Formula	System	Method	Remark	Result
R-type (parallel) bilayer InSe sliding from the AbbA BccB state to the AbbA CaaC state	in-plane lattice strained +4% along both axes, site letters run upward, cations lowercase and anions uppercase	LDA	not checked against measurements; the LDA lacks long-range dispersion	interlayer binding energy 11.66 meV Å⁻²
stack of α-In2Se3-type In2S3 (fourfold side down), α-In2Se3-type In2S3 (fourfold side down) and α-In2Se3-type In2S3 (fourfold side up) (bottom to top) in AbBcA BaAcB AcBbA stacking	stacking listed bottom to top, anions in uppercase	LDA	not checked against measurements; rough, as the gap is nearly or fully closed; the LDA lacks long-range dispersion	interlayer binding energy Eb per interface 10.30 meV Å⁻²
multilayer WSe₂ with 5 layers in AbA-BaB-AbA-BaB-AbA registry	stacking listed bottom to top, anions in uppercase	LDA	not checked against measurements; the LDA lacks long-range dispersion	interlayer binding energy Eb per interface 13.42 meV Å⁻²
bilayer of H-WSTe (Te-W-S from the bottom) on MoSe2 sliding from AbA BcB to AbA CaC stacking	site order bottom to top, uppercase = anion, coherently strained layers	rev-vdW-DF2	not checked against measurements; sensitive to the choice of valence shells	AbA CaC interlayer binding energy 23.50 meV Å⁻²; sliding energy barrier from AbA CaC stacking 21.54 meV per unit cell; sliding barrier per area (initial stacking AbA CaC) 2.256 meV Å⁻²; sliding barrier (out of AbA BcB stacking) 11.71 meV per unit cell; maximum interlayer shear stress for sliding out of AbA CaC stacking 557 MPa